A surface Ti atom (bonded to 5 N, and to N of the adsorbate; 0.1 Å below the adsorbate-free surface's top heavy atom; one of 2 alike) beside the adsorbed product of the step Hf(NMe2)4 → Hf(NMe2)3* + NMe2* on clean TiN(100) surface (surface coverage 0.86 nm⁻²) was studied in r2SCAN on r2SCAN+rVV10 geometries (remark: the program warned about the relaxation's electronic state; the product may have lower forms), where its Bader charge of Ti (ground state) equals 1.79 e and its Bader charge of Ti (with the core hole, counting its charge) equals 1.42 e. Within CCSD(T)//ωB97X-D3(BJ), the gas-phase formation of Hf(NH₂NH)I₃ and HI from HfI₄ and N₂H₄ by protonolysis (remark: the same calculation in ωB97M-V missed its lab check on activation energies; the saddle lies below the separated products; its basis overbinds saddles with such heavy atoms, so the barrier is probably too low) is found to have an activation enthalpy at 298 K (from separated reactants, singlet path) of -10.1 kJ/mol. The reaction OH* + aniline → NHPh* + H2O on a-Ta₂O₅ with a surface OH coverage of 4.7 per nm² (1.27 nm² surface unit cell, gas-phase pressure of 10 Pa) was studied in transition-state theory on r2SCAN+rVV10 (remark: not checked against measurements; one patch of a glass that a learned potential made; the slab has a lower form), where its Arrhenius activation energy of desorption of the gaseous product (250 °C) equals 0.52 eV, its log10 of the prefactor of desorption of the gaseous product in s⁻¹ (250 °C) equals 16.2 and its log10 of the rate constant of desorption of the gaseous product in s⁻¹ (250 °C) equals 11.2. Within r2SCAN+rVV10, polar orthorhombic (Pca21) ZrO2 with Si on 3.12% of the cation sites and uncompensated vacancies on 1.56% of the O sites (stress-free, one quasi-random Zr31SiO63 cell, uniform polarization reversal through the tetragonal structure) (remark: not checked against measurements) is found to have a switching barrier of 22.8 meV per formula unit, an energy of the reversed state relative to the start, with the dopants left in place of 13.2 meV per formula unit and a spontaneous polarization (half the charge switched along c) of 49.6 μC/cm². Within ωB97M-V//PBE0-D3(BJ), the gas-phase reaction [BCl2(OH)]2 → 2 BCl2(OH) (remark: not checked against measurements; the dimer is a loose pair) is found to have a dissociation enthalpy at 298 K of 21.5 kJ/mol, a Gibbs energy of reaction at 298 K and 1 bar of -23 kJ/mol, a Gibbs energy of reaction at 500 K and 1 bar of -58 kJ/mol and a Gibbs energy of reaction at 700 K and 1 bar of -93 kJ/mol. gaseous AlMe2(tBu) (name: (tert-butyl)dimethylaluminium) was studied in binary-encounter-Bethe (BEB) theory on Hartree-Fock orbitals with an ωB97M-V threshold (remark: not checked against measurements), where its electron-impact ionization rate coefficient (Maxwellian electrons, kT = 2 eV) equals 5.2e-16 m³/s, its electron-impact ionization rate coefficient (Maxwellian electrons, kT = 3 eV) equals 4e-15 m³/s, its electron-impact ionization rate coefficient (Maxwellian electrons, kT = 5 eV) equals 2.6e-14 m³/s and its electron-impact ionization rate coefficient (Maxwellian electrons, kT = 10 eV) equals 1.4e-13 m³/s. Within r2SCAN-D4/SMD//B3LYP-D4, the aqueous oxidation of the Si-Si bond of Si(SiH3)(SnH3)(OH)-SiH3 (a cluster model of SiGeSn) by H2O2 (3 further explicit waters, etchant at 1 mol/L, one-step oxidation) (remark: this method missed its lab check; the change with temperature is unreliable; a lower path may exist) is found to have a log10 of the Eyring rate per bond in s⁻¹ (80 °C, 1 mol/L of etchant) of -0.3. Within HSE06 (partly with r2SCAN force constants) + T-matrix and Boltzmann transport, H on P's site in zinc-blende GaP [F-43m] (charge +2, H relaxed off the site, no free-carrier scattering) (remark: the same calculation in r2SCAN missed its lab check on dopants that give free carriers; the defect's scattering is probably a little low; rough, as it's largely extrapolated to long waves; rough, as an atom is too loosely held to be harmonic) is found to have a lattice thermal conductivity at 300 K (1e21 defects/cm³) of 8.76 W/(m K).